Simulation summary

formula, case, functional, remark, result
the reaction cyclo[CH2CH2CH2CH2CH2CH2]* → cyclo[CH2CH2CH2CH2CH2CH]* + H* on Mo/Si-terminated tetragonal MoSi2(110), -, rev-vdW-DF2, not checked against measurements, ΔE_rxn (species adsorbed separately) 0.41 eV
reaction Al(N(CH3)3)* → Al* + N(CH3)3* on Rh(111) precovered with 9.9 AlCl per nm², surface cell area 1.01 nm², RPBE//rev-vdW-DF2, "this method puts whole depositions too far uphill; the surface itself rearranges; the layer rearranges into a higher form than its reference, and a lower one may exist; an adsorbed state may be short-lived", ΔE_rxn (species adsorbed separately) -0.53 eV
"step Ir(1,5-COD)(Cp)* ⟶ Ir(cyclo[CCHCHCHCH])(1,5-COD)* + H* on the (100) surface of Ir", "cod: 1,5-cyclooctadiene", optB88-vdW//rev-vdW-DF2, "this method puts whole depositions too far uphill; an adsorbate's ring lies on the surface, and has nearly left its metal", ΔE_rxn (species adsorbed separately) -3.59 eV
the reaction RuH2* + H* → RuH* + H2* on Al/Ru-terminated RuAl(110), -, RPBE//rev-vdW-DF2, this method puts whole depositions too far uphill, ΔE_rxn (species adsorbed separately) 0.21 eV
Al(iPr-amd)(CH₃)* → Al(CH₃)* + iPr-amd* on Al-terminated NiAl(100), "iPr-amd: N,N'-diisopropylacetamidinate", rev-vdW-DF2, this method puts whole depositions too far uphill, ΔE_rxn (species adsorbed separately) -0.45 eV
(111)-oriented germanium in which every top surface atom carries one H atom, "etch step (*Ge)3GeH + I(g) → (*Ge)3Ge• + HI(g) (I• taking H), 1.25 nm² surface cell", HSE06-D3(BJ)//r2SCAN+rVV10 with a CCSD(T) cluster correction, not checked against measurements; without the halogen atom's spin-orbit coupling, energy of reaction for infinitely separated reactants and products -0.13 eV
amorphous HfSiO₄ network, "reaction Si-O + NH3 → Si-NH2 + H-O of one molecule with one Si-O bond, lowest value found among bonds of this type", r2SCAN on r2SCAN+rVV10 geometries, the same calculation in r2SCAN+rVV10 missed its lab check on reaction energies; a learned potential made the glass; the search is unsure in glasses with a metal, "energy of reaction from the separated gas molecule and glass, negative when energetically favored -0.35 eV"
otherwise H-passivated Si(110) surface, "reaction SnH3* + H* → SnH2* + H2(g) (elimination from an adsorbed fragment; the group's H leaves with the other site's H) at two bonded surface atoms (Ge-SnH3 and Ge-H), 1.25 nm² supercell", r2SCAN+rVV10, not checked against measurements; the path's product lies well above the lowest, "reaction energy ΔE with the products at infinite separation 1.44 eV; ΔE_rxn to the adsorbed products, prior to product desorption 1.34 eV; energy cost of releasing the product molecule from the surface into the gas phase 0.10 eV"
splitting of chemisorbed MoOCl₃ into adsorbed MoOCl₂ and a chlorine adatom on Si-terminated Mo₅Si₃(110), -, RPBE//rev-vdW-DF2, this method puts whole depositions too far uphill; a bond is so stretched that an adsorbate may be little more than its pieces, ΔE_rxn (species adsorbed separately) -0.57 eV
(0001)-oriented beta-Si₃N₄ with surface concentrations of 6.0 NH₂/nm2 and 6.0 NH/nm2, "reaction N-GaEt2* + NH3 + NH3 → N-GaEt(NH2)* + C2H6 + NH3 (co-reactant's ligand exchange; following N-H* + GaEt3 → N-GaEt2* + C2H6; the grafted Ga is bonded to one N and one NH2 of the surface), 1.50 nm² supercell", rev-vdW-DF2//r2SCAN+rVV10, not checked against measurements; other bonds change too, energy of reaction ΔEr (reactants and products both separated) -0.52 eV; energy of desorption of both gaseous products 0.39 eV
"hydroxylated rutile SnO2(110), with 4.7 terminal OH and 4.7 bridging OH per nm²", "reaction O-H* + O-SnMe(NMe2)2* → (O)2SnMe(NMe2)* + HNMe2 (later ligand exchange; following O-H* + SnMe(NMe2)3 → O-SnMe(NMe2)2* + HNMe2; the grafted Sn is bonded to one O and one OH of the surface), 1.29 nm² cell", HSE06-D3(BJ)//r2SCAN+rVV10, not checked against measurements; other bonds change too; sensitive to the slab's thickness, reaction energy with products at infinite separation 0.74 eV; reaction energy with products still adsorbed -0.03 eV; E_des (product) 0.78 eV
reaction Ru(C2H5)Cp(CO)2* + H* → RuCp(CO)2* + C2H6* on Ru(10-11), -, r2SCAN+rVV10//rev-vdW-DF2, this method puts whole depositions too far uphill, ΔE_rxn (species adsorbed separately) -0.76 eV